DFT results

r2SCAN gives the (40-1) surface of Hf3Zr2Ni2 [C2/m] (no spin) a WF of 4.31 eV.

the RPA on a reaction (on r2SCAN's orbitals, with some energies from r2SCAN) gives AlB₂BiO₆ [R3̄] (reaction: cathode_Li) (remark: from its rivals) an average discharge voltage to a 1.5 V cutoff vs. Li metal (RPA) of 2.62 V.

r2SCAN+D4 gives BiGeTe₃ [R3̄] a bulk elastic modulus of 21 GPa.

r2SCAN gives ilmenite-type zinc metasilicate (0001) a surface energy per unit area of 0.69 J/m^2.

r2SCAN predicts that Fe₃NiP₂ [Pmc2₁] has a V_avg (vs. Li, lower cutoff 0.05 V) of 0.73 V, a capacity for lithium uptake on discharge to 0.05 V of 558 mAh/g and a volume change on Li uptake down to 0.05 V of 148 %.

r2SCAN+rVV10 predicts that Pb₄S₄SnTe (0001) [R3m] has a surface energy per unit area of 0.40 J/m^2.

r2SCAN predicts that Cu2As2O7 [C2/c] has a heat of formation of -1.11 eV atom⁻¹.

r2SCAN+U gives MnS₂Zn (101̄0) [P3m1] a surface energy per unit area of 0.53 J/m^2.

an optimally tuned hybrid with spin-orbit coupling predicts that BaF₄OTi [Pbcm] has a theoretical energy gap of 6.30 eV.

r2SCAN gives Ge₅La₈Te (1 2 1) [I4̄] a surface energy per unit area of 0.91 J/m^2.

r2SCAN gives DyIr3B2 [P6/mmm] a heat of formation of -0.77 eV atom⁻¹.

r2SCAN gives Fe₅Ni₂ [R3̄m] a magnetization M of 2.28 μB/atom.

r2SCAN gives PdP₂ (palladium diphosphide) [C2/c] a bulk elastic modulus of 121 GPa.

r2SCAN predicts that AlFe₃Ni₄ [I4/mmm] has a density of 7.82 g/cm^3, an energy above the convex hull of competing phases of 39 meV per atom, a cohesive energy Ec of 4.74 eV atom⁻¹ and a total density of states (TDOS) at EF of 0.47 per eV per atom.

r2SCAN+D4 predicts that C4HN5 [P21/c] has a lowest Γ-point optical vibrational wavenumber of 45 cm⁻¹ and a top of the phonon spectrum at Γ with the LO–TO correction applied of 3446 cm⁻¹.

r2SCAN+rVV10 gives the (001) surface of Rb3Hg4Bi2 [C2/m] a surface energy per unit area of 0.38 J/m^2.

r2SCAN predicts that ilmenite nickel(II) titanate (0001) [R3̄] has a surface energy per unit area of 1.13 J/m^2.

Experiment gives SnTe (Fm-3m) a density of 6.48 g/cm³ and a cohesive energy of 568 kJ/mol, or 2.94 eV per atom (heats of formation). r2SCAN+rVV10 predicts that cubic tin(II) telluride has a density of 6.46 g/cm^3, a cohesive energy Ec of 3.27 eV atom⁻¹ and a total density of states (TDOS) at EF of 0.002 per eV per atom.

r2SCAN, Reuss's bound at 300 K predicts that AgAlS₄Zn₂ [I4̄2m] has a BR (300 K, r2SCAN) of 73.1 GPa.

r2SCAN predicts that Al₂Rh (2 1 0) [Fd3̄m] has a surface energy per unit area of 1.87 J/m^2.

the RPA on formation and cohesion (on r2SCAN's orbitals) gives B₂Nb₂Ru [P4/mnc] a formation energy from exact exchange plus RPA correlation (EXX+RPA) of -0.68 eV atom⁻¹ and a RPA cohesive energy of 7.02 eV atom⁻¹.

r2SCAN predicts that the (001) surface of La3Ge2Si2 [C2/m] has a surface energy per unit area of 0.80 J/m^2.

r2SCAN+U predicts that Ni₂O₈Te₃ [C2/c] has a magnetization M of 0.00 μB/atom.

r2SCAN predicts that BiCaLi [F4̄3m] has a magnetization M of 0.00 μB/atom.